Calculations on GaN(10-10), with one NH2 on each top Ga and one H on each top N, after adsorbing 2.0 HF per nm² (0.99 nm² cell) with r2SCAN+rVV10 (remark: from a provisional projection) yield an average F–Ga ICOHP of added F bonded to 1 Ga of -6.45 eV and a mean BO(F–Ga) by ICOBI, added F bonded to 1 Ga of 0.58.